First-principles data

BLYP predicts that SrAu2As2 (strontium gold arsenide) (space group No. 129) has a near-Fermi-level density of states (DOS, window half-width ≈ 0.2 eV) of 0.359 states/eV per atom.

LDA gives H2Hg2SiO5 (space group Imm2) a theoretical band-gap energy of 0.8 eV.